{"formula": "CaY2Al9", "sg": "R-3m", "xc": "HSE06", "calculated bandgap energy [eV]": 0.00}
{"formula": "FrRb2Ag3As2", "sg": "R-3m", "xc": "HSE06", "calculated bandgap energy [eV]": 1.88}